Computed values

- c-boron nitride, defect pair of B-site Si and a B monovacancy, Q = +1, S = 3/2, point group ~Cs: r²SCAN on HSE06 geometries net unpaired spin on all boron atoms combined -0.07 electrons, net unpaired spin on all nitrogen atoms combined 3.06 electrons, net unpaired spin on all silicon atoms combined 0.00 electrons